First-principles data

- hexagonal LaH$_{3}$O$_{3}$ (P6$_{3}$/m, hexagonal): r²SCAN+D3(BJ)+SOC mean atomic volume 10 Å3/atom
- AuIrTi (C2/m, monoclinic): r2SCAN mean atomic volume 16 Å3/atom
- Y4BiTe3 (Cmmm): LDA mean atomic volume 28 Å3/atom
- Al$_{4}$Pt$_{2}$Ti (R$\bar{3}$m, rhombohedral): r2SCAN mean atomic volume 16 Å3/atom
- MnSeF (P3m1, trigonal): rev-vdW-DF2 mean atomic volume 18 Å3/atom
- Ga4AlN2AsP2 (Pm): PBEsol mean atomic volume 17 Å3/atom
- Pt$_{3}$Co$_{8}$ (C2/m, monoclinic): PBEsol mean atomic volume 12 Å3/atom
- MgCs$_{2}$Br$_{4}$ (I4/mmm, tetragonal): MS1 mean atomic volume 38 Å3/atom
- InSb$_{2}$Se (P$\bar{1}$, triclinic): PBEsol mean atomic volume 31 Å3/atom
- Ru$_{4}$Mn$_{2}$Mo$_{5}$Ta (I4mm, tetragonal): MACE-MPA-0 (machine-learned potential) mean atomic volume 15 Å3/atom
- In6TeS3Se2 (Cm): r²SCAN+D3(BJ) mean atomic volume 29 Å3/atom
- Sr3Zn3Si2Ge (R32): r2SCAN mean atomic volume 24 Å3/atom
- Hg$_{4}$STe$_{3}$ (Cm, monoclinic): PET-OMat-S (machine-learned potential) mean atomic volume 34 Å3/atom